triclinic C₈H₁₁N₅O₃ [No. 2] was studied in r2SCAN+rVV10 shifted to the HSE06 gap, where its RI (long-wavelength limit) equals 1.74, its ion-clamped dielectric constant equals 3.03, its optical constant n at 589 nm equals 1.78, its optical anisotropy Δn in the long-wavelength limit equals 0.419, its birefringence at 589 nm equals 0.473 and its reciprocal dispersive power equals 25.

Within hybrid DFT (HSE06), Cs3Cd2Br2Cl5 [I4/mmm] is found to have a calculated band-gap energy of 3.60 eV.

tetragonal Ca₂MgNi₃Ge₄ [No. 115] was studied in DFT (r2SCAN), where its shear modulus equals 42.0 GPa, its Young's modulus E equals 109 GPa, its Poisson's ratio equals 0.30, its density equals 5.49 g/cm3, its bulk modulus of elasticity equals 90.6 GPa and its universal anisotropy equals 0.24.

BaHo2ZnO5 [Pnma] was studied in DFT (r2SCAN), where its single-crystal elastic constant C11 equals 256 GPa, its single-crystal elastic constant C12 equals 75.3 GPa, its single-crystal elastic constant C13 equals 104 GPa, its single-crystal elastic constant C22 equals 313 GPa, its single-crystal elastic constant C23 equals 73.2 GPa and its single-crystal elastic constant C33 equals 225 GPa.

orthorhombic MgAu₃Zn₂ [No. 65] was studied in DFT (r2SCAN), where its ρλ figure of merit along the worst transport axis equals 11.6 ×10⁻¹⁶ Ω m².

Ni8ZnP2 [P-1] was studied in DFT (r2SCAN), where its EFG tensor eigenvalue Vzz for Zn equals 6.60 ×10²¹ V/m², its quadrupole asymmetry parameter for zinc equals 0.12, its magnitude of the Zn quadrupole coupling constant equals 19.5 MHz, its highest Zn NQR frequency equals 5.83 MHz, its EFG tensor eigenvalue Vzz for P equals -1.96 ×10²¹ V/m² and its quadrupole asymmetry parameter for phosphorus equals 0.97.

kermesite (antimony oxysulfide) was studied in r2SCAN+rVV10, where its single-crystal elastic constant C45 equals -10.4 GPa, its single-crystal elastic constant C46 equals 4.0 GPa and its single-crystal elastic constant C56 equals -3.7 GPa.

Within DFT (r2SCAN), rhombohedral Cu₄BiP₁₀ [No. 160] is found to have a real part of the relative permittivity at 633 nm of 11 and an imaginary part of the dielectric function at 633 nm of 11.

Within DFT (r2SCAN), trigonal BaInAlF₆ [No. 156] is found to have an EFG tensor eigenvalue Vzz for Ba of 1.74 ×10²¹ V/m², a quadrupole asymmetry parameter for barium of 0.00, a magnitude of the Ba quadrupole coupling constant of 9.94 MHz, a highest Ba NQR frequency of 4.97 MHz, an EFG tensor eigenvalue Vzz for In of -0.94 ×10²¹ V/m² and a quadrupole asymmetry parameter for indium of 0.00.

tetragonal Ir₂FeGa [No. 123] was studied in DFT (r2SCAN), where its spectral position of the reflectivity minimum equals 660 nm and its dip reflectance equals 49 %.

monoclinic BiPaTe₄ [No. 10] was studied in r2SCAN+rVV10, where its EFG tensor eigenvalue Vzz for Bi equals 16.9 ×10²¹ V/m², its quadrupole asymmetry parameter for bismuth equals 0.43, its magnitude of the Bi quadrupole coupling constant equals 172 MHz, its highest Bi NQR frequency equals 28.3 MHz, its EFG tensor eigenvalue Vzz for Pa equals 11.4 ×10²¹ V/m² and its quadrupole asymmetry parameter for protactinium equals 0.67.

monoclinic Cs₂Ho₂HfS₆ [No. 12] was studied in r2SCAN+rVV10, where its me* equals 0.64 m₀.

Within DFT (r2SCAN), the 193Ir Mössbauer spectrum of orthorhombic CaIr₂Ga₅ [No. 71] is found to have a δ(Ir) relative to metallic Ir of 0.58 mm/s.

Within DFT (r2SCAN), In [Fm-3m] is found to have a DOS at EF of 0.44 per eV per atom.

Within DFT (r2SCAN), tetragonal CaZn₂Ga₂ [No. 139] is found to have a spectral position of the reflectivity minimum of 670 nm and a dip reflectance of 44 %.

Within DFT (r2SCAN), trigonal KNaPtH₆ [No. 149] is found to have a m* of holes parallel to the (001) plane of 1.5 m₀ and a hole effective mass along c of 4.0 m₀.